compound	space group	case	method	remark	net spin moment of the cell [μB]	largest spin moment on one atom [μB]
lithium cadmium gallium sulfide LiCd2GaS4	I-42m	Bi substitutional on Cd, 1 out of 8	r²SCAN	-	0.925	0.273
bandylite (H4CuBO4Cl)	-	neutral Cu vacancy, 44 atoms per supercell	PBEsol	doubtful: the moment doesn't fit the electron count, so bands are partly filled on this k-mesh	4.259	0.869
In3GaAl4N8	P3m1	neutral Li interstitial, 48-atom cell	HSE06	doubtful	0.500	0.031
barium monotelluride (BaTe)	Pm-3m	As substitutional on Te, 1 out of 16	PBEsol	doubtful: the moment doesn't fit the electron count, so bands are partly filled on this k-mesh	0.778	0.326
beta-CuCNS	R3m	I substitutional on S, 1 out of 8	PBEsol	-	1	0.372
LaBrI2	-	S substitutional on Br in a sheet, 1 out of 8	PBEsol	-	1	0.492
scheelite-type zirconium orthogermanate	-	Zn substitutional on Zr, 1 out of 8	PBEsol+U	-	1.997	0.158
Rb5RhSeO2	P4/mmm	neutral Se vacancy, 36 atoms per supercell	BLYP	doubtful: the moment doesn't fit the electron count, so bands are partly filled on this k-mesh	7.694	1.241